DFT results

| Compound | Space group | Case | Functional | Theoretical smallest valence-to-conduction band gap at the same k-point [eV] |
|---|---|---|---|---|
| Ga₅AlP₄As₂ | P3m1 | - | hybrid DFT (HSE06) | 1.688 |
| strontium dicarbide | C2/m | at the lattice parameters of CaC₂ | MS2 | 2.757 |